| compound | space group | system | functional | remark | result |
|---|---|---|---|---|---|
| CoRuZrSc (110) | F-43m | 8.9 Å film | PET-OMat-S (machine-learned potential) | - | surface energy 1.7 J/m² |
| HgZrS₂ (11-20) | R-3m | 5.4 Å film | DFT-PBEsol | - | electron affinity 4.6 eV |
| Cs2PdSb2 | Cmcm | - | LAK | doubtful: it includes the strain energy of another functional's geometry | formation energy -0.6 eV per atom |
| scheelite-type CaMoO4 | I41/a | (001) surface, 11.3 Å film | DFT (LDA) | - | ionization energy 7.7 eV |